First-principles data

Within HSE06, CeOF (P4/nmm) is found to have a computed VBM–CBM gap of 3.78 eV.
MnSr2SbO6 (C2/m) was studied in r2SCAN+U, where its cell volume per atom equals 12.6 Å³ per atom.
Within r2SCAN, SrAg2As2 (I4/mmm) is found to have a crystallographic density Dx of 6.77 g/cm^3, an energy above the lowest-energy combination of other phases of 41 meV atom⁻¹, a cohesive energy of the solid of 3.18 eV per atom and a total DOS at the Fermi energy of 0.36 per eV per atom.
Within r2SCAN, CsCd4S4Br (P3m1) is found to have an E_form of -0.98 eV per atom.
Within r2SCAN, TlMgCl3 (Pm-3m) is found to have a B0 of 38 GPa.
AuLi5Sb2 (R-3m) was studied in r2SCAN+rVV10, where its crystallographic density Dx equals 4.89 g/cm^3, its energy above the lowest-energy combination of other phases equals 46 meV atom⁻¹, its cohesive energy of the solid equals 2.79 eV per atom and its total DOS at the Fermi energy equals 0.07 per eV per atom.
Within r2SCAN, ordered Y2Se2.5S0.5 (Pmc2_1) is found to have a B0 of 73 GPa.
Within r2SCAN+rVV10, CsGeBr2Cl (Cm) is found to have a magnetic moment per atom of 0.00 μ_B/atom.
Fe2(PO4)F3 (Ima2) was studied in PBE, where its computed smallest valence-to-conduction band separation at the same k-point equals 1.67 eV.
Within r2SCAN, Mo2Hf3Si3 (P6_3/mcm) is found to have an E_form of -0.72 eV per atom.
Within r2SCAN+rVV10, Cs3CoBr5 (I4/mcm) (remark: the magnetic order is undecided) is found to have a maximum local moment m_max of 2.49 Bohr magnetons, a saturation magnetization of 0.10 T and an energetic preference for ferromagnetism over the lowest-lying alternative ordering of 0.0 meV per magnetic atom.
VMnF4 (Cmmm) was studied in r2SCAN+U, where its crystallographic density Dx equals 3.91 g/cm^3 and its energy above the lowest-energy combination of other phases equals 3 meV atom⁻¹.
Within r2SCAN+rVV10, LaBa2NaTe4 (I-42d) (spin polarization neglected) is found to have a cell volume per atom of 36.7 Å³ per atom.
Ac2Ba2RaSb2Se2S (R3m) was studied in r2SCAN+rVV10, where its E_form equals -1.96 eV per atom.
Dy3Mg13 (Im-3m) was studied in PBE, where its crystallographic density Dx equals 3.35 g/cm^3, its energy above the lowest-energy combination of other phases equals 30 meV atom⁻¹ and its total DOS at the Fermi energy equals 0.82 per eV per atom.
ZnTiN2 (zinc titanium nitride) (I-42d) was studied in r2SCAN, where its E_form equals -1.05 eV per atom.
Within HSE06, Cs2P2Se6 (Immm) is found to have a computed smallest valence-to-conduction band separation at the same k-point of 1.83 eV.
Within an optimally tuned hybrid (PBE-based), Hf3ScN5 (Cm) is found to have a tuned short-range exact-exchange admixture of 16.5 % and a WF spread Ω for the orbital used to tune the hybrid of 1.86 Å².
Within r2SCAN+rVV10, ordered Se4I0.5Br0.5 (P1) is found to have a cell volume per atom of 29.3 Å³ per atom.
Mg3SbAs (C2/m) was studied in r2SCAN+rVV10, where its cell volume per atom equals 26.0 Å³ per atom.
CuYbGe (P6_3/mmc) was studied in the free ion's multiplets, where its effective magnetic moment of the free f ion at 300 K equals 4.5 Bohr magnetons.
Ge2Sb2Te5 (GST) (P3m1) was studied in rev-vdW-DF2, where its E_form equals -0.10 eV per atom. In the lab, Ge2Sb2Te5 (layered tetradymite-like, P-3m1) shows a formation enthalpy of -96.16 kJ/mol (298 K, silver-saturated, extrapolated from 455-505 K, EMF of galvanic cells).
Within the Hubbard-I limit (on PBEsol, with multiplets scaled as the lanthanides' are), Pt13Pd2U2Th3 (P4/mmm) is found to have a valence state of the f-block ion (Hubbard-I limit) of 4 and a Hubbard-I excitation energy for fⁿ → fⁿ⁺¹ + valence-band hole of 0.3 eV.
Within r2SCAN, ScSeF (I4/m) is found to have a cell volume per atom of 19.0 Å³ per atom.
TlAuS2 (P4/mbm) was studied in HSEsol, where its computed VBM–CBM gap equals 0.41 eV.
Within r2SCAN+D4, SbSe7I (P-1) is found to have a magnetic moment per atom of 0.00 μ_B/atom.
Within r2SCAN+rVV10, BiSrCs (Pnma) is found to have a magnetic moment per atom of 0.00 μ_B/atom.
Within r2SCAN, FeCu4LiO8 (C2/m) is found to have a cell volume per atom of 9.7 Å³ per atom.
CuYSrS3 (Cmcm) was studied in HSE06, where its computed VBM–CBM gap equals 2.30 eV.
Mg3Li2NaN3 (I-4m2) was studied in r2SCAN, where its crystallographic density Dx equals 2.53 g/cm^3, its energy above the lowest-energy combination of other phases equals 129 meV atom⁻¹ and its cohesive energy of the solid equals 3.21 eV per atom.
ordered Sn0.5Ge0.5S (P2_1/c) was studied in GW (G0W0 from r2SCAN), where its computed VBM–CBM gap equals 1.79 eV.
SnP2S6 (R3) was studied in r2SCAN+rVV10, where its E_form equals -0.37 eV per atom.